With PBEsol+SOC, we obtain for SmTiGe in I4/mmm a density of states within about 0.2 eV of the Fermi level of 3.273 states/eV per atom, a largest spin moment on one atom of 5.466 μB and a largest orbital moment on one atom, in size of 1.817 μB.